DFT results

BaO2 (Cmcm), uniaxial strain ∥ [010]: -1.2% | DFT (PBEsol) | total (electronic + ionic) dielectric constant 8; vs measured: unstrained BaO2 (I4/mmm): static permittivity 10.7 (298 K, at 2 MHz)